AgCuIn2Sn2S8 (space group Imm2, No. 44), neutral missing S atom (v_S) (next to 1 Cu, 2 In and 1 Sn), 28-atom supercell, elemental reference states; r2SCAN (remark: doubtful: it includes the strain energy of another functional's geometry); ΔE_f 2.28 eV
Ca3LaSn12 (space group P4/mmm), neutral Sn-on-Ca antisite (site 2 of 2), 32-atom cell, from the pure elements; r2SCAN (remark: doubtful); ΔE_f 2.67 eV
CaCuAs (space group P-6m2, No. 187), neutral interstitial O atom (O_i), 24-atom supercell, elemental reference states; MACE-MPA-0 (machine-learned potential); ΔE_f -2.86 eV
In9Sn2Bi (space group P4/mmm, No. 123), neutral missing In atom (v_In) (site 4 of 4), 24-atom supercell, elemental reference states; PBEsol; ΔE_f 0.41 eV
NaSr3RuO6 (space group R-3c, No. 167), neutral interstitial Cu atom (Cu_i), 44-atom supercell, elemental reference states; HSE06 (remark: not the ground state; doubtful: it includes the strain energy of another functional's geometry); ΔE_f 2.66 eV
Pd13Ni2 (space group P-1), neutral Pd vacancy (site 4 of 7), 30-atom cell, Ni-rich; PBEsol; ΔE_f 1.48 eV
Mg2CdSn3O6 (space group Cm, No. 8), neutral missing Mg atom (v_Mg) (site 2 of 2), 48-atom supercell, elemental reference states; rVV10; ΔE_f 6.71 eV
rock-salt PbS, neutral Pb interstitial (Pb_i), lead-rich, 32 atoms/cell; PBEsol; ΔE_f 3.19 eV
HfPt8 (space group I4/mmm, No. 139), neutral missing Pt atom (v_Pt) (next to 1 Hf and 11 Pt), platinum-rich, 27 atoms/cell; PBEsol; ΔE_f 1.69 eV
In4P3As (space group P3m1, No. 156), neutral P on the As site (P_As), 32-atom supercell, elemental reference states; LDA (remark: doubtful: it includes the strain energy of another functional's geometry); ΔE_f 0.01 eV
MgScNi (space group P4/mmm, No. 123), neutral interstitial O atom (O_i), 24-atom supercell, elemental reference states; LDA (remark: doubtful: it includes the strain energy of another functional's geometry); ΔE_f -4.63 eV
SrRh2B2N (space group I4/mmm, No. 139), neutral missing N atom (v_N), 30-atom supercell, elemental reference states; PBEsol; ΔE_f 1.77 eV